DFT results

MACE-MPA-0 (machine-learned potential) gives the (11-20) face of trigonal CrFeSeTe [No. 156] (film 3.9 angstroms in thickness) a surface energy of 0.2 J/m².

HSE06@PBE predicts that the (11-20) surface of rhombohedral BiAlO3 [R3c] (8.1 Å film) has a calculated band gap of 4.0 eV.

PBEsol predicts that the (10-10) face of hexagonal CoCu [No. 194] (film 4.3 angstroms in thickness) has a surface energy of 2.1 J/m².

r²SCAN gives the (001) surface of wolframite InTaO4 [P2/c] (10.3 Å film) an electron affinity of 3.7 eV.

PBEsol gives BaSr3Mg2P3Cl3 [Cm] a formation energy of -1.4 eV per atom.

rev-vdW-DF2 predicts that neutral interstitial S in monoclinic PtPdSe3S [No. 4] (24-atom supercell) has a largest shift of a host atom of 0.982 Å.

PBE predicts that Co substituting for Cr in LaCrO3 [R-3c] (1 in 6) has a net spin moment of the cell of 3 μB and a largest spin moment on one atom of 2.221 μB.

PBE gives a F-for-C substitution (next to 3 Mo and 3 Ti) in trigonal TiMo3CN3 [No. 156] (F doping level: 16.7%) a density of states within about 0.4 eV of the Fermi level of 0.454 states/eV per atom.

r2SCAN0 predicts that cubic Ge3As4 [No. 215] (remark: doubtful: the step to a band edge, which was taken from another method's bands, may not hold here) has a calculated band gap of 1.5 eV.

PBEsol predicts that the (11-20) surface of PbGeCSi [R3m] (7.6 Å film) has a surface energy of 0.9 J/m².

PBE+D3(BJ) predicts that a 2D form of monoclinic arsenic tritelluride [No. 12] (1 monolayer) has an ionization potential of 4.7 eV.

PBEsol gives a Ta-for-W substitution in a sheet of ordered W0.5Mo0.5S1.5Te0.5 (Ta doping level: 25%) (remark: doubtful: the moment doesn't fit the electron count, so bands are partly filled on this k-mesh) a net spin moment of the cell of 0.545 μB and a largest spin moment on one atom of 0.059 μB.

Stillinger-Weber (force field) gives Cd3SSe2 [Imm2] a volume of 27 Å³ per atom.

PBEsol predicts that neutral interstitial C in zinc-blende hafnium carbide [No. 216] (C-rich case, periodic cell with 32 atoms) has a formation energy of 1.1 eV.

PBE predicts that the (11-20) face of rhombohedral ordered AgCl0.5Br0.5 [No. 166] (film 6.1 angstroms in thickness) has a mean distance to the nearest neighbour of 2.775 Å, a distance between the film's outermost nuclei of 4.174 Å and a shortest distance between two atoms of 2.712 Å.

PBEsol predicts that Al3As2Sb [I-4m2] has a volume of 25 Å³ per atom.

PBE predicts that a 2D form of ordered In0.5Ga0.5Se (remark: doubtful) has an electron affinity of 4.6 eV.

PBE gives a sheet of HfSSe [P3m1] (2 layers) an ionization potential of 5.7 eV.

HSE06 predicts that the (11-20) face of rhombohedral Y3In2N5 [No. 166] (film 3.4 angstroms in thickness) has a calculated band gap of 1.4 eV.

r²SCAN predicts that the neutral N interstitial in trigonal TiNbC [No. 156] (27-atom supercell) has a density of states within about 0.4 eV of the Fermi level of 0.567 states/eV per atom.

PBEsol predicts that a sheet of TaTe2 (remark: doubtful) has a density of states within about 0.4 eV of the Fermi level of 0.756 states/eV per atom.

MACE-MPA-0+D3(BJ) (machine-learned potential) predicts that the neutral Li interstitial in rhombohedral ordered Mg0.5Zn0.5O [No. 166] (28-atom simulation cell, with respect to the elemental phases) has a formation energy of 1.5 eV.

PBEsol predicts that an In-for-Cd substitution in tetragonal ordered Mg0.5Cd0.5Te [No. 115] (In doping level: 25%) has a calculated widest gap near the Fermi level of 0.778 eV and a calculated gap between filled and empty levels of 0.000 eV.

r²SCAN predicts that Hf substituting for Zr in Zr2CS MAX phase [P63/mmc] (1 in 16) has a density of states within about 0.4 eV of the Fermi level of 0.220 states/eV per atom.

LDA predicts that the (110) face of tetragonal CoAl3 [No. 123] (film 7.8 angstroms in thickness) (remark: doubtful) has a density of states within about 0.2 eV of the Fermi level of 0.742 states/eV per atom.

PBEsol predicts that Zn4SSeTe2 [P3m1] has a calculated band gap of 0.4 eV.

PBEsol predicts that the (11-20) face of rhombohedral LiScS2 [No. 166] (film 3.7 angstroms in thickness) (remark: doubtful: it includes the strain energy of another functional's geometry) has a surface energy of 0.7 J/m².

PBEsol gives trigonal HfZr2N3 [No. 164] a formation energy of -2.0 eV per atom.

PET-OMat-S+D3(BJ) (machine-learned potential) gives the (001) surface of BaCO3 [Pnma] (13.3 Å film) a surface energy of 0.6 J/m².

LDA predicts that tetragonal Si4C [No. 119] has a volume of 15 Å³ per atom.

PET-OMat-S (machine-learned potential) predicts that an Y-for-Hf substitution (site 1 of 2) in orthorhombic Hf2ZrSnO8 [No. 47] (1 in every 4 substituted) has a substitution energy of 2.8 eV.

PBE predicts that the (110) face of tetragonal AgNiCuAl [No. 99] (film 6.2 angstroms in thickness) (remark: doubtful: it includes the strain energy of another functional's geometry) has a surface energy of 1.4 J/m².